Simulation summary

[GGA-PBEsol] CuAuO2 (P63/mmc), (10-10) surface, 10.3 Å film: vacuum work function = 5.84 eV
[r2SCAN+rVV10] Nb2V3Fe(10-10) slab (P6_3/mmc, no. 194), 12.9 Å film: vacuum work function = 4.34 eV
[r2SCAN meta-GGA] HfRuCoAl (F-43m), (110) surface, 4.3 Å film: vacuum work function = 4.34 eV
[r2SCAN+rVV10] Pd2Al(001) slab (Pnma, no. 62), 15.6 Å film: vacuum work function = 4.54 eV
[GGA-PBEsol] Ag3Cu2 (R-3m), (11-20) surface, 11.1 Å film: vacuum work function = 4.37 eV
[r2SCAN meta-GGA] Nb2Cu(100) slab (I4/mcm, no. 140), 12.5 Å film: vacuum work function = 3.74 eV
[BEEF-vdW] BaPd2Al5(010) slab (Immm, no. 71), 11.0 Å film: vacuum work function = 3.68 eV
[HSE06 hybrid DFT] TaMo(100) slab (C2/m, no. 12), 15.9 Å film: vacuum work function = 3.87 eV
[HSE06 hybrid DFT] Y3Pt2Ni, (110)-oriented slab, about 12 Å thick ({110} on the underlying cubic axes), with Co for the outermost Pt: vacuum work function = 3.27 eV
[optB88-vdW] WAlN2(11-20) slab (P3m1, no. 156), 7.5 Å film: vacuum work function = 4.02 eV
[r2SCAN meta-GGA] InSb2Se (R3m), sheet, 2 layers (remark: doubtful): vacuum work function = 5.32 eV
[vdW-DF-C09] Ti3Ta2C4(001) slab (C2/m, no. 12), 13.0 Å film: vacuum work function = 3.40 eV
[r2SCAN+D3(BJ)-ATM] MgRhSi2(010) slab (Cmcm, no. 63), 17.9 Å film: vacuum work function = 3.55 eV
[r2SCAN meta-GGA] HfRuPdGa(100) slab (I-4m2, no. 119), 8.4 Å film: vacuum work function = 4.16 eV
[HSE06 hybrid DFT] ZrTaAlC(10-10) slab (P6_3mc, no. 186), 5.5 Å film: vacuum work function = 4.28 eV
[r2SCAN+SOC] Ta2Mo9(001) slab (P-1, no. 2), 13.6 Å film: vacuum work function = 3.76 eV